Calculated properties

[BLYP] wolframite-type ScTaO4 [P2/c], -3% biaxial strain in the (001) plane: calculated smallest direct gap = 3.836 eV